[r2SCAN] amorphous Ga-Zn-O with Ga:Zn = 1:5, Zn atom (bonded to 4 O; 3.96 Å from the defect) at an O vacancy holding one H (charge +1; as H on metal; the missing O was bonded to 1 Ga and 2 Zn; nearest metals Zn at 1.7 Å, Zn at 1.9 Å, Ga at 2.4 Å, Zn at 2.8 Å and Zn at 2.8 Å) (remark: not checked against measurements; a learned potential made the glass; without the cell's charged background, about 0.2 eV higher per unit of positive charge; with the core hole its sign may differ): initial-state Zn 1s core-level shift (CLS) from the mean Zn binding energy in the defect-free film = 0.66 eV, Zn 1s BE shift (initial state only, same atom, defective minus pristine) = 0.22 eV